{"compound": "monoclinic MoWTeSe₃(101) surface", "space_group": "Cm", "method": "r2SCAN", "remark": "may be polar", "surface energy [J/m²]": 0.73}
{"compound": "tetragonal Ga₅Ni₃LiNa", "space_group": "P4/nmm", "method": "r2SCAN+rVV10", "modulus of rigidity [GPa]": 39, "Young's modulus E [GPa]": 101}
{"compound": "tetragonal Al₂CTe", "space_group": "I4̄2d", "method": "r2SCAN", "calculated band-gap energy [eV]": 1.08}
{"compound": "U4CN3", "space_group": "R-3m", "method": "r2SCAN", "formation energy [eV atom⁻¹]": -1.20}
{"compound": "MoS3", "space_group": "P21/m", "system": "(201) surface", "method": "r2SCAN+rVV10", "work function [eV]": 4.54}
{"compound": "monoclinic Y₂Te₂O₇", "space_group": "P2/c", "method": "r2SCAN", "ion-clamped dielectric constant": 4.20, "frequency of the softest optical mode at the Brillouin-zone center [cm⁻¹]": 36, "ω_max(Γ) with LO–TO splitting [cm⁻¹]": 797}
{"compound": "triclinic SrCaCoP₂O₈", "space_group": "P1̄", "method": "r2SCAN+U", "crystal density [g/cm^3]": 3.81, "energy relative to the most stable decomposition products [meV/atom]": 18}
{"compound": "Ca4In7RhO16", "space_group": "Pm", "method": "r2SCAN", "crystal density [g/cm^3]": 6.35, "energy relative to the most stable decomposition products [meV/atom]": 6, "cohesive energy (E_coh) [eV atom⁻¹]": 4.90}